According to harmonic transition-state theory on RPBE//rev-vdW-DF2, the reaction Ru(PhEt)(chd)* + O* → Ru(chd)* + cyclo[C(CH2CH3)(O)CHCHCHCHCH]* on Ru(0001) (PhEt: ethylbenzene, chd: 1,3-cyclohexadiene) (remark: the path may rise further; only an estimate, as no saddle converged) has a common logarithm of the rate constant of the forward reaction in s⁻¹ per site, at 200 °C and unit coverages of -8.5, a common logarithm of the rate constant of the forward reaction in s⁻¹ per site, at 300 °C and unit coverages of -4.6, a common logarithm of the rate constant of the forward reaction in s⁻¹ per site, at 400 °C and unit coverages of -1.9 and a log10 of the reverse rate coefficient in s⁻¹ per surface site at 300 °C, for unit coverages of the reacting species of -11.9. At the harmonic transition-state theory on optB88-vdW//rev-vdW-DF2 level, the elementary step CH* -> C* + H* on the Mo(321) surface (remark: the same calculation in rev-vdW-DF2 missed its lab check on barriers) shows a log10 k_f(200 °C) in s⁻¹ of 5.6, a log10 k_f(300 °C) in s⁻¹ of 6.9, a log10 k_f(400 °C) in s⁻¹ of 7.9 and a log10 of the reverse rate coefficient in s⁻¹ per surface site at 300 °C, for unit coverages of the reacting species of 4.8.